wurtzite AlN, nearest-neighbor B(Al)–Sc(Al) pair, defect charge 0, C1 point symmetry by RPBE at r²SCAN's lattice → mean separation of the defect's boron atom from 3 neighbouring nitrogen atoms 1.648 Å